Compound, Symmetry, System, Method, Remark, Result
diamond cubic silicon, Fd-3m, "C-C pair (C_Si–C_i), charge 0, D2d symmetry, local vibrational mode: the 3rd highest of 3", RPBE at r2SCAN's lattice, the ground state's spin is unsure, "harmonic vibrational frequency (64-site supercell, single k-point) 536 1/cm"
amorphous SiO2 with 4.1 OH/nm², -, "band of the twist of CH2 bonded to C and Si (mixed with the rock of CH3 bonded to C; the higher in wavenumber of 2 such; one mode per cell) at the reacting site after the step O-H* + Si(nPr)(OMe)3 → O-Si(nPr)(OMe)2* + MeOH, lateral cell size 1.5 nm²", DFT (PBEsol), "such values missed their lab check in r2SCAN+rVV10; one small patch, and a learned potential made the glass; the product may have lower forms", harmonic vibrational frequency 1183 1/cm